compound, method, remark, work of separation per unit area [J m⁻²]
"Al(100)/Mg3Sb2(0001) junction, fit 2", r2SCAN+rVV10, this method failed a lab check: work of separation, 0.904